Within r2SCAN+D3(BJ)-ATM, Al5As4Sb (space group Imm2) is found to have a formation energy per atom of -0.52 eV/atom. Au2TiAl (space group P4/mmm, No. 123) was studied in SevenNet-l3i5 (machine-learned potential), where its formation energy per atom equals -0.43 eV/atom.